First-principles data

BaBi2 intermetallic in I4/mmm / r²SCAN / hyperbolic bandwidth: 2.36 eV / CIELAB chroma: 4 / perceptual lightness L*: 85 / a*: 1 / yellowness (b*): 4 / smallest principal value of ħω_p: 1.68 eV
BaAg2 in P6/mmm / r²SCAN / hyperbolic bandwidth: 0.00 eV / CIELAB chroma: 6 / perceptual lightness L*: 81 / a*: -2 / yellowness (b*): 6 / smallest principal value of ħω_p: 3.27 eV
Ca3Pt2Ga2 intermetallic in Pbcm / r²SCAN / hyperbolic bandwidth: 0.00 eV / CIELAB chroma: 6 / perceptual lightness L*: 81 / a*: -2 / yellowness (b*): 6 / smallest principal value of ħω_p: 1.38 eV
Al5SiP4 in R3m / r²SCAN / hyperbolic bandwidth: 0.45 eV / CIELAB chroma: 9 / perceptual lightness L*: 51 / a*: -1 / yellowness (b*): -9 / smallest principal value of ħω_p: 0.18 eV
Pt2AuIn3Sn3 in P3m1 / r²SCAN+rVV10 / hyperbolic bandwidth: 0.00 eV / CIELAB chroma: 5 / perceptual lightness L*: 81 / a*: 0.00 / yellowness (b*): -5 / smallest principal value of ħω_p: 5.93 eV
Sn4As3 (tin arsenide) in R-3m / r²SCAN / hyperbolic bandwidth: 0.00 eV / CIELAB chroma: 1 / perceptual lightness L*: 90 / a*: -1 / yellowness (b*): -1 / smallest principal value of ħω_p: 3.77 eV
NaCuMo2N4 in R-3m / r²SCAN+rVV10 / hyperbolic bandwidth: 0.35 eV / CIELAB chroma: 9 / perceptual lightness L*: 59 / a*: 7 / yellowness (b*): -5 / smallest principal value of ħω_p: 0.88 eV
CaY3Te3I2 in P3m1 / r²SCAN+rVV10 / hyperbolic bandwidth: 0.66 eV / CIELAB chroma: 31 / perceptual lightness L*: 56 / a*: 1 / yellowness (b*): 31 / smallest principal value of ħω_p: 0.02 eV
Mg3GaN (magnesium gallium nitride) in Pm-3m / r²SCAN / hyperbolic bandwidth: 0.00 eV / CIELAB chroma: 31 / perceptual lightness L*: 82 / a*: 8 / yellowness (b*): 30 / smallest principal value of ħω_p: 5.00 eV
Ca2Y6BiSe7 in Fm-3m / r²SCAN / hyperbolic bandwidth: 0.00 eV / CIELAB chroma: 13 / perceptual lightness L*: 47 / a*: 13 / yellowness (b*): -3 / smallest principal value of ħω_p: 2.95 eV
Na4Li8Sn3Sb (sodium lithium tin antimonide) in R3m / r²SCAN / hyperbolic bandwidth: 0.24 eV / CIELAB chroma: 8 / perceptual lightness L*: 65 / a*: 0.00 / yellowness (b*): -8 / smallest principal value of ħω_p: 0.63 eV
TaVMn2 in Fm-3m / r²SCAN / hyperbolic bandwidth: 0.00 eV / CIELAB chroma: 1 / perceptual lightness L*: 83 / a*: 0.00 / yellowness (b*): 1 / smallest principal value of ħω_p: 3.68 eV
TaVTc2 intermetallic in Fm-3m / r²SCAN / hyperbolic bandwidth: 0.00 eV / CIELAB chroma: 3 / perceptual lightness L*: 80 / a*: 2 / yellowness (b*): -2 / smallest principal value of ħω_p: 4.28 eV
Sc2GeTe in R-3m / r²SCAN / hyperbolic bandwidth: 0.00 eV / CIELAB chroma: 4 / perceptual lightness L*: 70 / a*: 4 / yellowness (b*): 0.0 / smallest principal value of ħω_p: 2.08 eV
Cu11CoIn4S16 (copper cobalt indium sulfide) in P-4m2 / r²SCAN+rVV10 / hyperbolic bandwidth: 0.00 eV / CIELAB chroma: 3 / perceptual lightness L*: 44 / a*: 0.00 / yellowness (b*): -3 / smallest principal value of ħω_p: 1.67 eV
MnB4 (manganese boride) in Pnnm / r²SCAN / hyperbolic bandwidth: 0.02 eV / CIELAB chroma: 1 / perceptual lightness L*: 72 / a*: 1 / yellowness (b*): 0.0 / smallest principal value of ħω_p: 1.48 eV
Cr2Al4SiB2 in Cmmm / r²SCAN / hyperbolic bandwidth: 0.00 eV / CIELAB chroma: 3 / perceptual lightness L*: 87 / a*: 3 / yellowness (b*): 1 / smallest principal value of ħω_p: 1.85 eV
Ti5GeN4 in P6_3/mmc / r²SCAN / hyperbolic bandwidth: 0.00 eV / CIELAB chroma: 13 / perceptual lightness L*: 84 / a*: -1 / yellowness (b*): 13 / smallest principal value of ħω_p: 3.25 eV
LaNi2Si2 (lanthanum nickel silicide) in I4/mmm / r²SCAN / hyperbolic bandwidth: 0.00 eV / CIELAB chroma: 2 / perceptual lightness L*: 70 / a*: 1 / yellowness (b*): 1 / smallest principal value of ħω_p: 4.37 eV
Mg3Sn intermetallic in Pm-3m / r²SCAN / hyperbolic bandwidth: 0.00 eV / CIELAB chroma: 5 / perceptual lightness L*: 90 / a*: -5 / yellowness (b*): 1 / smallest principal value of ħω_p: 6.91 eV
Ta2CS2 in P-3m1 / r²SCAN / hyperbolic bandwidth: 0.81 eV / CIELAB chroma: 16 / perceptual lightness L*: 75 / a*: 9 / yellowness (b*): 13 / smallest principal value of ħω_p: 0.92 eV
MgPd2PtAl2 intermetallic in Pmc2_1 / r²SCAN / hyperbolic bandwidth: 0.00 eV / CIELAB chroma: 21 / perceptual lightness L*: 78 / a*: 11 / yellowness (b*): 18 / smallest principal value of ħω_p: 5.58 eV
Li2BaCd4 in I4/mmm / r²SCAN / hyperbolic bandwidth: 0.00 eV / CIELAB chroma: 5 / perceptual lightness L*: 83 / a*: -2 / yellowness (b*): -5 / smallest principal value of ħω_p: 3.80 eV
Li2Cu5Zn5 in P3m1 / r²SCAN / hyperbolic bandwidth: 0.00 eV / CIELAB chroma: 40 / perceptual lightness L*: 95 / a*: -12 / yellowness (b*): 38 / smallest principal value of ħω_p: 6.78 eV
Bi2GaI4 (bismuth gallium iodide) in P-42_1m / r²SCAN / hyperbolic bandwidth: 0.09 eV / CIELAB chroma: 1 / perceptual lightness L*: 64 / a*: 0.00 / yellowness (b*): 0.0 / smallest principal value of ħω_p: 0.28 eV
Ba2GeTe in Cmcm / r²SCAN+rVV10 / hyperbolic bandwidth: 0.01 eV / CIELAB chroma: 6 / perceptual lightness L*: 62 / a*: 2 / yellowness (b*): -5 / smallest principal value of ħω_p: 0.28 eV
MgPdSn in R-3m / r²SCAN / hyperbolic bandwidth: 0.00 eV / CIELAB chroma: 20 / perceptual lightness L*: 84 / a*: -6 / yellowness (b*): 19 / smallest principal value of ħω_p: 4.24 eV
Ti16Co13 intermetallic in I-43m / r²SCAN / hyperbolic bandwidth: 0.00 eV / CIELAB chroma: 1 / perceptual lightness L*: 82 / a*: 0.00 / yellowness (b*): -1 / smallest principal value of ħω_p: 0.85 eV
PbBi8Se (lead bismuth selenide) in Imm2 / r²SCAN+rVV10 / hyperbolic bandwidth: 0.00 eV / CIELAB chroma: 1 / perceptual lightness L*: 91 / a*: 0.00 / yellowness (b*): 1 / flat-surface solar absorptance: 25 %
Li3MgSi4 (lithium magnesium silicide) in P4_1 / r²SCAN / hyperbolic bandwidth: 0.00 eV / CIELAB chroma: 2 / perceptual lightness L*: 79 / a*: -1 / yellowness (b*): 2 / smallest principal value of ħω_p: 2.72 eV
Si3C13 in P2 / r²SCAN+rVV10 / hyperbolic bandwidth: 0.43 eV / CIELAB chroma: 9 / perceptual lightness L*: 59 / a*: -5 / yellowness (b*): -8 / smallest principal value of ħω_p: 0.86 eV
LiSc3O3 (lithium scandium oxide) in Pm-3m / r²SCAN / hyperbolic bandwidth: 0.00 eV / CIELAB chroma: 5 / perceptual lightness L*: 64 / a*: 2 / yellowness (b*): -5 / smallest principal value of ħω_p: 3.15 eV